Simulation summary

Ba<sub>4</sub>TeI<sub>4</sub> [C2/m] was studied in hybrid DFT (HSE06), where its calculated energy gap equals 0.00 eV.
A (11-20) film of NbRuCo (about 8 Å thick, with Cu for the outermost Co) was studied in DFT (PBEsol), where its calculated energy gap equals 0.00 eV.